According to GGA-PBE, HfO₂ (100) in P4₂/nmc (film 14.2 angstroms in thickness) has an ionization energy of 5.64 eV.

According to GGA-PBE, TiNbRu₄Al₂ in R-3m (remark: doubtful) has a density of states within about 0.4 eV of the Fermi level of 0.448 states/eV per atom.

According to GGA-PBE, an oxygen-on-nitrogen substitution (next to 6 Nb) in Nb₂WCN₂ in P3m1 (sublattice concentration 1/8) has a density of states within about 0.4 eV of the Fermi level of 0.125 states/eV per atom.

According to GGA-PBE, As substituting for Si (site 2 of 2) in Ge3Si in P3m1 (1 in 8) has a theoretical gap between filled and empty levels of 0.000 eV.

According to HSE, the (001) surface of Cs2CdF4 in I4/mmm (14.9 Å film) has a theoretical smallest direct gap of 6.523 eV.

At the MACE-MPA-0 (machine-learned potential) level, a neutral Sn vacancy in α-Sn in Fd-3m (32-atom cell, from the pure elements) shows a formation energy of 1.01 eV. In the lab, Sn (I41/amd) shows a vacancy formation energy of 0.51 eV (single-vacancy assignment uncertain).

According to PBE+U, a sheet of ZrSnTi₂Se₈ (remark: doubtful: it includes the strain energy of another functional's geometry) has an energy of mixing from ZrTiSe4 and SnTiSe4 as such sheets of 10.25 meV/atom.

According to HSE06@PBE, TlBiSeTe (11-20) in R3m (film 6.6 angstroms in thickness) has an ionization energy of 4.64 eV.

According to GGA-PBEsol, MnS in R-3m has a lattice constant a of 3.573 Å and a lattice constant c of 8.651 Å.

According to GGA-PBEsol, Ti₂CoCuSb₂ (11-20) in R3m (film 6.3 angstroms in thickness) has a mean distance to the nearest neighbour of 2.478 Å, a distance between the film's outermost nuclei of 4.538 Å and a shortest distance between two atoms of 2.350 Å.

At the GGA-PBE level, L12 Fe₃Ni (remark: doubtful) shows a mean Fermi velocity of 2.572 10⁵ m/s.

At the PBE0@PBE level, a neutral missing boron atom in a sheet of BN (biaxial strain ε_∥ = +1.6%, cell size 32 atoms) shows an ionization energy of 6.79 eV.

At the SevenNet-0 (machine-learned potential) level, NaLaCd₄P₄ (100) in P2/m (film 21.0 angstroms in thickness) shows a surface energy of 0.32 J/m².

At the GGA-PBEsol level, a nitrogen-on-sulfur substitution (3-fold site) in Sr₂MgB₂S₆ in C2/m (sublattice concentration 1/18) shows a lattice constant a of 10.78 Å, a lattice constant b of 6.335 Å, a lattice constant c of 7.369 Å, a mean distance from the doped site to its nearest neighbour of 1.374 Å and a change in volume per atom of -0.900 %.

According to GGA-PBEsol, ordered Hf₀.₂₅Zr₀.₇₅S₂ in P1 has an electron effective mass of 0.71 electron masses.

At the r²SCAN level, PdAu (110) in P4/nmm (film 6.1 angstroms in thickness) shows a work function of 5.18 eV.